Crystal; Case; Functional; eQV_zz/h (⁶⁷Zn) [MHz]; net spin within the atom's Voronoi cell [electrons]
ZnO; silver substituting for zinc adjacent to fluorine substituting for oxygen (AgZn–FO), charge +1, spin 1/2, about Cs symmetry, nucleus: Zn with 4 O at 1.95 to 1.99 Å, 3.06 Å from the atom with the most spin, mean of 2 alike; PBEsol on HSE06 geometries; -7.82; 0.011